1. bare, unpassivated amorphous InGaZnO4, O atom (bonded to H and C; donating an H bond to O) of intact adsorbed HCOOH, surface concentration Γ = 0.86 nm⁻²: PBEsol ΔSCF on r²SCAN+rVV10 geometries (remark: not checked against measurements; one small patch, and a learned potential made the glass; at best metastable, as a reacted form is lower) core-level O 1s binding-energy shift (relative to O bonded to H and C in gaseous HCOOH) -1.07 eV
2. alpha-quartz silicon(IV) oxide, P dopant on a Si site paired with H at an interstitial site (P_Si–H_i), charge 0, atom: O with 1 Si at 1.61 Å and 1 P at 1.67 Å, 1.7 Å from the defect: r²SCAN ΔSCF (remark: such values missed their lab check) core-level O 1s binding-energy shift (relative to the perfect crystal) -0.56 eV, initial-state part of the O 1s shift (relative to the perfect crystal) -0.37 eV, final-state (screening) part of the O 1s shift (relative to the perfect crystal) -0.19 eV